## a free-standing (110) film of 8 cation layers cut from tetragonal (P42/nmc) HfO2, indexed on a 3.6 × 3.6 × 5.2 Å cell, bare
r2SCAN+rVV10 results
remark: not checked against measurements; it may have no barrier to the lower form; only metastable
effective coordination number in cation layer 7, counted from the surface with the higher vacuum level: 6.3
effective coordination number in cation layer 8, counted from the surface with the higher vacuum level: 4.9